| Formula | Space group | System | Theory | Bader charge on Sb in the most stable configuration [e] | Sb magnetic moment in the lowest-energy configuration [μ_B] | Ground-state relaxation volume [Å³] | Minimum Sb-C distance in the ground state [Å] | Minimum Sb-W distance in the ground state [Å] |
|---|---|---|---|---|---|---|---|---|
| trigonal ditungsten carbide | P-31m, no. 162 | antimony diffusion by exchange with a vacancy, on W's site, paired with a vacancy of W | r²SCAN | 0.07 | 0 | 1.2 | 2.63 | 2.67 |